1. Sb3GaSe4Te2 (Cm): rev-vdW-DF2 formation energy -0.2 eV/atom
2. ordered CaZr0.5Ti0.5O3 (I4/m): PBE formation energy -3.2 eV/atom
3. RuCoNi (P3m1): PBEsol (remark: doubtful: it includes the strain energy of another functional's geometry) formation energy 0.2 eV/atom
4. TiSi (Cmmm): PBE formation energy -0.5 eV/atom; vs measured: TiSi (orthorhombic, Pnma): formation enthalpy -39.2 kcal/mol, or -0.85 eV/atom
5. FeNiZnSn (P4mm): MACE-MPA-0 (machine-learned potential) (remark: doubtful: it relaxed to a cell whose proportions differ from the given one's by over 8%) formation energy 0.1 eV/atom
6. β1-Cu3Al (Fm-3m): PET-MAD-S 1.6 (machine-learned potential) formation energy -0.2 eV/atom; vs measured: Cu3Al (phase not stated): formation enthalpy -16.8 kcal/mol (298 K)
7. InSbSTe2 (R3m), sheet, 1L: MACE-MPA-0+D3(BJ) (machine-learned potential) formation energy -0.2 eV/atom
8. GeNiSi (F-43m): PBEsol formation energy -0.3 eV/atom
9. ordered WS0.5SeTe0.5 (Cm): PET-OMat-S (machine-learned potential) (remark: doubtful: it includes the strain energy of another functional's geometry) formation energy -0.5 eV/atom
10. ScGe2SbTe5 (P3m1): rev-vdW-DF2 formation energy -0.4 eV/atom
11. ordered WSe1.5Te0.5 (C2/m): MACE-MPA-0+D3(BJ) (machine-learned potential) formation energy -0.5 eV/atom
12. TaSnSe4 (P2/m), sheet, 1L: LDA (remark: doubtful: it includes the strain energy of another functional's geometry) formation energy -0.5 eV/atom
13. WMoSi4 (Imma): SevenNet-0 (machine-learned potential) formation energy -0.5 eV/atom
14. LiCuIn2F8 (C2/m): rev-vdW-DF2 formation energy -2.3 eV/atom
15. ordered Al0.375Ga0.625Te0.25Se0.25S0.5, sheet: PBEsol (remark: doubtful: it includes the strain energy of another functional's geometry) formation energy -0.6 eV/atom
16. ordered AuZn0.25Cd0.75 (R-3m): PET-MAD-S 1.6 (machine-learned potential) (remark: doubtful: it relaxed to a cell whose proportions differ from the given one's by over 8%) formation energy -0.1 eV/atom
17. ordered In0.25Ga0.75As0.75Sb0.25 (Cm): PBEsol formation energy -0.2 eV/atom
18. galena (lead monosulfide) (Fm-3m): PBEsol formation energy -0.6 eV/atom; vs measured: formation enthalpy -100 kJ/mol (298 K)
19. Cd8Zn4SeS7Te4 (P1): PET-MAD-S 1.6 (machine-learned potential) formation energy -0.7 eV/atom
20. GeTiO4 (P312): PBEsol formation energy -2.4 eV/atom
21. Ge2Sn (P-3m1): PET-OMAD-S (machine-learned potential) formation energy 0.0 eV/atom
22. HgB2CSi (Pmn2_1): PBEsol formation energy 0.4 eV/atom
23. monoclinic InGaO3: PBEsol formation energy -1.8 eV/atom
24. Ga3AsP2O12 (C2): SevenNet-0+D3(BJ) (machine-learned potential) formation energy -2.0 eV/atom